scalar-relativistic r²SCAN predicts that an isolated pair of neutral Te and Pb atoms (lowest electronic state found, classical scattering by the repulsive part of the potential, by centre-of-mass energy) (remark: not checked against measurements) has a momentum transfer cross-section σmt at a collision energy of 100 eV of 6.08 Å², a momentum transfer cross-section σmt at a collision energy of 300 eV of 4.02 Å², a momentum transfer cross-section σmt at a collision energy of 1000 eV of 2.35 Å² and a momentum transfer cross-section σmt at a collision energy of 3000 eV of 1.31 Å². DFT (r2SCAN) gives the jump of one host Si atom into a neighboring Si vacancy in Rh2Si in Pnma (3.46 Å jump with fractional vector -0.5, 0, -0.29) (remark: not checked against measurements) an activation barrier for the jump of 2.61 eV. PBEsol (partly with r²SCAN force constants) + T-matrix and Boltzmann transport gives H on P's site in zinc-blende GaP in F-43m (charge +2, H relaxed off the site, no free-carrier scattering, 1e20 defects/cm³) (remark: the same calculation in r2SCAN missed its lab check on dopants that give free carriers; the defect's scattering is probably a little low; rough, as an atom is too loosely held to be harmonic) a mean phonon-defect scattering rate τ⁻¹ at 0.5 THz from the force-constant perturbation VK alone of 0.43 ns⁻¹, a mean phonon-defect scattering rate τ⁻¹ at 1 THz from the force-constant perturbation VK alone of 23 ns⁻¹, a mean phonon-defect scattering rate τ⁻¹ at 1.5 THz from the force-constant perturbation VK alone of 170 ns⁻¹, a mean phonon-defect scattering rate τ⁻¹ at 2 THz from the force-constant perturbation VK alone of 70 ns⁻¹ and a mean phonon-defect scattering rate τ⁻¹ at 3 THz from the force-constant perturbation VK alone of 82 ns⁻¹. rev-vdW-DF2 gives CH3C(C)(CH2)NH2(ads) on Co(0001) (remark: this method missed its lab check) a ΔEf (vs. CH4(g), NH3(g), H2(g)) of 3.52 eV. PBE0-D3(BJ) predicts that gaseous InCl2(O2CH) has a total dipole moment of 2.20 D, an orbital energy of the HOMO of -9.30 eV, a calculated HOMO-LUMO energy gap of 6.99 eV, a zero-point energy (ZPE) of 68.8 kJ/mol, a S°(298 K) of 374 J/(mol K) and a strongest infrared absorption peak, harmonic wavenumber of 1608 cm⁻¹. harmonic transition-state theory on optB88-vdW//rev-vdW-DF2 gives hydrogen abstraction from HCOOH* by hfac* yielding HCOO* and Hhfac* on the (111) face of iridium (Hhfac: hexafluoroacetylacetone (enol), hfac: hexafluoroacetylacetonate) (remark: the same calculation in rev-vdW-DF2 missed its lab check on barriers) a common logarithm of the rate constant of the back reaction in s⁻¹ per site, at 300 °C and unit coverages of 8.8. HSE06-D3(BJ)//r²SCAN+rVV10 with a ωB97M-V cluster correction gives the etch step (*Si)2(*SiH)CH + HCl(g) → (*Si)2CH2 + *SiHCl (HCl breaking the C-Si dimer bond; C in place of the reacting Si atom) on dimerized Si(100)-(2×1) with one terminal Si-H bond per dimer atom (A_cell = 1.18 nm²) (remark: r2SCAN+rVV10 missed its lab check on barriers) an intrinsic activation barrier (referenced to the adsorbed reactants) of 1.92 eV, a ΔE‡ measured from the separated reactants of 1.65 eV, a reverse activation energy of 3.50 eV and an overall Ea (max. rise from any state to a later state) of 1.92 eV. RPBE on r²SCAN geometries predicts that Na migration by the vacancy mechanism in TaSi2 in P6222 (on Si's site, paired with a vacancy of Si) (remark: not checked against measurements; activation energies built on it missed their lab check) has an Em along [001] of 1.36 eV, an upper bound on the 3D migration barrier of 1.53 eV and a peak energy of the highest impurity–vacancy exchange step, measured from the most strongly bound impurity–vacancy pair of 0.09 eV. RPBE on rescaled r²SCAN geometries predicts that a suspended (110)-oriented film, 1.98 nm in thickness, of tetragonal CuAl2 in I4/mcm, no. 140 ([1-1-1] transport at 300 K, 19 atomic layers, two Al-terminated surfaces with an as-cut outer Al–Cu interlayer distance of 0.77 Å) (remark: not checked against measurements) has a ballistic conductance per unit width at E − EF = -0.2 eV of 22.9 G₀/nm, a ballistic conductance per unit width at E − EF = -0.1 eV of 22.7 G₀/nm, a ballistic conductance per unit width at E − EF = +0.1 eV of 22.9 G₀/nm and a ballistic conductance per unit width at E − EF = +0.2 eV of 21.9 G₀/nm. DFT (PBEsol) predicts that a single Gd adatom on Ag(111) (remark: the same calculation in r2SCAN+rVV10 missed its lab check on metal adatoms) has an Ead, free-atom reference (negative for exothermic adsorption) of -3.339 eV. ωB97X-D3(BJ) predicts that gaseous Cu(OH)(dmap)⁻ (singlet, rearranged, anion of: (1-dimethylamino-2-propoxo)(hydroxo)copper) has a Hirshfeld charge of the copper atom of 0.17 e. r²SCAN on HSE06 geometries gives the Vac(Al) defect in theta-Al2O3 in C2/m, no. 12 (charge -1, spin 1, on the Al site with 4 O at a mean 1.77 Å, about C2h symmetry, nucleus: O with 4 Al at 1.80 to 2.05 Å, 2.62 Å from the atom with the most spin, mean of 4 alike) (remark: in a test radical the isotropic part was over 25% off the all-electron value) an isotropic hyperfine interaction with the oxygen-17 nucleus of -4.36 MHz and a ¹⁷O anisotropic HFCC A_aniso (A∥ = A_iso + 2A_aniso) of -3.29 MHz. PBEsol at r²SCAN's lattice gives the H(i) defect in wurtzite AlN (charge +1, C3v symmetry, local vibrational mode: the only one, mainly a stretch of N-H) a vibrational frequency in the harmonic approximation of 3457 cm⁻¹. r²SCAN+rVV10 predicts that TiO2 in its anatase form (film orientation: (101), biaxial strain: +3%, SG: C2/m) (remark: not checked against measurements) has a strain energy with respect to the stress-free structure of 54.6 meV per formula unit and an in-plane stress (σxx + σyy)/2 (tensile positive) of 8.1 GPa. r²SCAN + T-matrix and Boltzmann transport predicts that H on O's site in wurtzite BeO in P63mc (charge -1, H relaxed off the site, like an interstitial beside a vacancy, no free-carrier scattering, averaged over directions) (remark: this method missed its lab check on dopants that give free carriers; the defect's scattering is probably a little low) has a n_defect for a 10% reduction in κL at room temperature of 6.4e+18 per cm³ and a n_defect for a 50% reduction in κL at room temperature of 7.2e+19 per cm³. HSE06 on r²SCAN geometries predicts that an In atom (neighbours O at 2.04, 2.06, 2.14, 2.15 and 2.41 Å; nearest metal In at 3.07 Å; 5.38 Å from the defect) at an O vacancy (charge +1; the missing O was bonded to 4 In; nearest metals In at 2.0 Å, In at 2.3 Å, In at 2.4 Å, In at 2.8 Å and Zn at 3.7 Å) in a-In-Zn-O (cation ratio In:Zn = 2:1) (remark: not checked against measurements; a learned potential made the glass; the structure isn't a minimum in HSE06; it may ionize in a larger cell; this method's Ga and In couplings were 30 to 70% too small in two measured radicals; the isotropic part lacks core polarization; this form is never the stable one in HSE06) has a Fermi contact term for ¹¹⁵In of 78.7 MHz, a ¹¹⁵In hyperfine interaction along the principal axis of weakest coupling of 76.5 MHz, an A_mid(¹¹⁵In) (hyperfine principal value of intermediate magnitude) of 76.7 MHz and a largest-magnitude principal value of the ¹¹⁵In hyperfine tensor of 82.9 MHz. LAK on r²SCAN geometries gives an O atom (bonded to 2 In and 1 Ga; 3.23 Å from the defect) at an O vacancy (charge +2; the missing O was bonded to 2 In and 1 Ga; nearest metals In at 2.0 Å, In at 2.4 Å, Ga at 2.6 Å, Ga at 3.0 Å and Ga at 3.4 Å) in a-InGaZnO (In:Ga:Zn = 3:2:1) (remark: such values missed their lab check; a learned potential made the glass) a ¹⁷O C_Q of 4.23 MHz. rev-vdW-DF2 on r²SCAN+rVV10 geometries predicts that the reaction Zn-O + H2O → Zn-OH + H-O of one molecule with one Zn-O bond in Zn2SiO4 (amorphous) (one representative bond of length 1.9 Å between the attacked Zn (bound to 4 O) and the departing O (bound to 1 Si and 2 Zn, at 113° and 119° to the bond)) (remark: barely checked against measurements; a learned potential made the glass; other bonds change too; probably about 0.2 eV too low, to judge by coupled cluster on molecules; the search is unsure in glasses with a metal; includes the molecule's move from another atom, where it may react more easily; the attacked bond doesn't fully break; a higher saddle may lie on the way) has a transition-state energy above the molecule's lowest state beside the bond of 1.21 eV. r²SCAN+rVV10 gives an N atom (in C6H6N; bonded to H and C, and to Y of the surface) of the adsorbed product of the step OH* + aniline → NHPh* + H2O on hydroxylated bixbyite Y2O3(111) surface with 3.1 bridging OH groups per nm² (adsorbed at an areal density of 0.52/nm²) (remark: the product may have lower forms) a r(N-H) of 1.02 Å, a r(N-C) of 1.35 Å, a r(N_ads–Y_surf) of 2.46 Å and a z coordinate relative to the highest non-hydrogen atom of the slab without adsorbate of 0.7 Å. LAK + Boltzmann transport with a constant mean free path predicts that HfCuSiAs in P4/nmm (r2SCAN structure) (remark: the same calculation in r2SCAN missed its lab check; so anisotropic that a polycrystal's value can lie far from the mean) has an apparent carrier concentration from the magnitude of the mean Hall coefficient at 295 K of 1.02 ×10²² cm⁻³ and a Hall mobility per nm of mean free path at 295 K of 2.04 cm²/(V s). r²SCAN with semicore states gives an In atom (bonded to 6 O at 2.12 to 2.46 Å) in a-InGaZnO (In:Ga:Zn = 2:2:1) (quenched structure 4, no defects) (remark: such values missed their lab check, which had only other elements; a learned potential made the glass) an indium-115 quadrupolar coupling C_Q of 212 MHz. hybrid DFT (HSE06) predicts that polar orthorhombic (Pca21) ZrO2 with Ga on 6.25% of the cation sites and Nb on 6.25% of the cation sites (stress-free, one quasi-random Zr28Ga2Nb2O64 cell, single domain, axis 1 the long one and 3 along the polarization as counted from fluorite) (remark: not checked against measurements) has a piezoelectric strain coefficient d33 of -1.9 pm/V, a piezoelectric strain coefficient d31 of -10.2 pm/V, a piezoelectric strain coefficient d32 of -2.8 pm/V, a piezoelectric strain coefficient d15 of -8.5 pm/V, a piezoelectric strain coefficient d24 of 10.1 pm/V and a substrate-clamped piezoelectric response d33,f along c of -4.68 pm/V. transition-state theory on HSE06-D3(BJ)//r²SCAN+rVV10 gives the reaction O-H* + HfCl4 → O-HfCl3* + HCl at a full inhibitor layer of dichlorodimethylsilane (bound by SiMe2Cl2 + H* → SiC2H6Cl* + HCl; 2.8 per nm²), less one molecule per cell, on amorphous SiO2 with 4.1×10¹⁴ OH/cm² (lateral cell area 1.45 nm², under 10 Pa of gas) (remark: not checked against measurements; one patch of a glass that a learned potential made; the slab has a lower form; with estimated vibrations) an Arrhenius parameter Ea for the rate constant from the adsorbed state at 250 °C of 0.77 eV, a log10 of the forward rate constant from the adsorbed state (s⁻¹) at 250 °C of 5.7, a log kb (base 10, backward reaction, s⁻¹) at 250 °C of 11.6 and a log10 of the reaction probability at 250 °C of -2.0. r²SCAN on r²SCAN+rVV10 geometries predicts that a surface Ru atom (bonded to 9 Ru, and to C of the adsorbate; 1.2 Å below the adsorbate-free surface's top heavy atom) beside intact adsorbed hexafluorobutadiene on Ru(0001) slab with an ordered (2×2) overlayer of O adatoms in threefold hcp positions (¼ monolayer) (adsorbed at an areal density of 0.99/nm²) (remark: at best metastable, as a reacted form is lower; a bond of the surface opens) has an initial-state Bader charge of Ru (no core hole) of 0.12 e and a q_Bader(Ru) with the core hole (hole charge included) of -0.21 e. LAK on r²SCAN geometries predicts that a Ga atom (bonded to 5 O; 3.67 Å from the defect) at interstitial H (charge -1; as a hydroxyl; nearest metals In at 2.6 Å, Zn at 2.6 Å, Ga at 3.0 Å, Ga at 3.0 Å and Ga at 3.1 Å) in amorphous InGaZnO4 of low density (5.24 g/cm³) (remark: such values missed their lab check; a learned potential made the glass; metals trap two of the electrons, and in HSE06 such forms are almost never as stable as charge +1) has a ⁷¹Ga QCC (C_Q) of 18.6 MHz. PBEsol on rescaled r²SCAN geometries predicts that an extra N atom in amorphous Ti42Si8N50 (in one cell, at the highest saddle of the easiest endless path, with nearby atoms Ti 1.89, Ti 1.99, Si 2.21 Å away, without zero-point energy) (remark: not checked against measurements; the glass itself settled at a site, which makes this unsure; exchange with the host's own atoms wasn't searched, and may be easier; for H in metallic glasses such barriers are mostly above the measured ones; a learned potential made the glass) has an activation barrier for diffusion of 3.30 eV. hybrid DFT (HSE06) gives O vacancy with added Cl near the amorphous SiO2/amorphous InGaZnO4 interface (model 2) (in the amorphous SiO2, 1.7 Å away from interface 1) (remark: one site in one model; this method missed its lab check) an isotropic Si-29 hyperfine coupling constant of the atom with the largest spin density, charge state 0 of -1185.2 MHz. optB86b-vdW on r²SCAN geometries gives the La(W) defect in tetragonal WSi2 in I4/mmm, no. 139 (remark: not checked against measurements; may not be converged with the cell's size) a La impurity formation energy, referenced to bulk La and bulk W of 5.52 eV. rev-vdW-DF2 gives an adlayer of TiCp on Si-terminated C54-TiSi2(111) (1.36 nm² cell) a φ (coverage 2.9 nm⁻²) of 4.15 eV, an average net Bader charge on each adsorbate at 2.9 nm^-2 of 0.72 e, a φ (coverage 4.4 nm⁻²) of 3.67 eV and an average net Bader charge on each adsorbate at 4.4 nm^-2 of 0.63 e. harmonic transition-state theory on rev-vdW-DF2 gives the reaction chain-C6* → 2 CCC* on Al/Ir-terminated IrAl(110) (chain-C6: a chain of bare carbon atoms) (remark: this method missed its lab check on barriers) a log₁₀ of the forward rate constant kf (s⁻¹) at 200 °C of -6.4, a log₁₀ of the forward rate constant kf (s⁻¹) at 300 °C of -3.1, a log₁₀ of the forward rate constant kf (s⁻¹) at 400 °C of -0.8 and a common logarithm of the rate constant of the back reaction in s⁻¹ per site, at 300 °C and unit coverages of 4.2. r²SCAN-D4/SMD//B3LYP-D4 gives aqueous-phase scission of the yttrium–oxygen bond in Y(OH)2(H2O)-OY(OH)2(H2O) (a molecular model for Y2O3) by the HF2⁻ ion (3 additional explicit water molecules, 1 M etchant, pathway in which the metal first binds the incoming group) (remark: this method missed its lab check; includes the metal's uptake of water; the metal may hold too few waters; forms with a further bridge, which can be much lower, were left out) a Gibbs free energy of the reactant complex relative to the separated reactants at 25 °C of -70.0 kJ/mol, an activation free energy from the separated reactants to the first transition state (Y–F bond formation) at 25 °C of -55.0 kJ/mol, a free energy of intermediate 1 (bond not yet cleaved, new ligand other than water bound to the metal) at 25 °C with respect to the separated reactants of -111.3 kJ/mol, a Gibbs energy of the Y–F bond-forming transition state (TS2) at 25 °C measured from the reactants at infinite separation of -74.7 kJ/mol, a ΔG(separated reactants → Int2) at 25 °C, with the bond still intact and a new ligand other than water on the metal of -132.4 kJ/mol and a free energy of the third transition state (Y-O bond breaking) with respect to the isolated reactants at 25 °C of -93.5 kJ/mol. r²SCAN-D4/SMD//B3LYP-D4 predicts that the aqueous cleavage of the Si-O bond of SiF3-OSi(OH)3 (a cluster model of SiO2) by water (helped by NH4⁺) (plus 3 explicit H2O, etchant conc. 1 M, proceeding associatively) (remark: this method missed its lab check) has a Gibbs free energy change for forming the third intermediate (adduct) from the isolated reactants at 25 °C of 22.0 kJ/mol, a ΔG_TS4 relative to the sum of the isolated reactants (Si-O scission, T = 25 °C) of 34.2 kJ/mol and a Gibbs free energy of the product complex relative to the separated reactants at 25 °C of 22.2 kJ/mol.